DFT results

Si: silicon with 2 O and 1 Si added, structure cc02be
functional: PBEsol
energy from the start: -0.53 eV